optB88-vdW gives PbO (P6_3mc, no. 186) a total energy with respect to the P4/nmm structure of 118.9 meV atom⁻¹.